DFT results

compound  symmetry  case  functional  remark  density of states at the Fermi level [states/(eV atom)]
pentatungsten trisilicide (W5Si3)  I4/mcm, No. 140  randomly located tungsten vacancy defects (V_W), W-site fraction 10%, overall site fraction 6.2/100  DFT (PBEsol)  -  0.49
Ag  Fm-3m  free-standing 1.23 nm thick (100) film, 6 atomic layers  RPBE on rescaled r2SCAN geometries  -  0.268
tungsten disilicide (WSi2)  I4/mmm, No. 139  free-standing (110) slab, 1.14 nm thick,, 5-layer slab  r2SCAN meta-GGA  -  0.376
tungsten carbide (WC)  P-6m2, No. 187  free-standing (0001) slab, 4.97 nm thick,, 35 atomic planes, top and bottom surfaces terminated by tungsten  RPBE on rescaled r2SCAN geometries  its bands differ slightly from the self-consistent ones  0.166